With HSE06, we obtain for GaPtSe in Pca2₁ a calculated E_gap of 0.00 eV.
Calculations on AlGeO3 in P-31m with HSE06 yield a calculated E_gap of 5.09 eV.
With r2SCAN+U, we obtain for MnCa₅O₆ in C2/m a calculated E_gap of 3.46 eV.
With HSE06, we obtain for AlInO₃ in R-3 a calculated E_gap of 4.33 eV.
With r2SCAN+rVV10, we obtain for SnTe₃ in P2₁/m a calculated E_gap of 0.00 eV.
With HSE06, we obtain for Ca₃NBr₃ in P2₁/m a calculated E_gap of 3.77 eV.
With HSE06, we obtain for Bi2Mg4O9 in P-3c1 a calculated E_gap of 2.89 eV.
With HSE06, we obtain for Ga₂₀CuAg₃S₃₂ in I-42m a calculated E_gap of 2.26 eV.
With HSE06, we obtain for Mg7GaV8O16 in P-1 a calculated E_gap of 0.81 eV.
Calculations on In₃₂O₄₇Se in C2 with r2SCANh yield a calculated E_gap of 1.85 eV.
Calculations on In₂SrAs₂ in P6₃/mmc with HSE06 yield a calculated E_gap of 0.27 eV.
Calculations on Bi₂Ca₂Ba₂S in I4/mmm with HSE06 yield a calculated E_gap of 0.99 eV.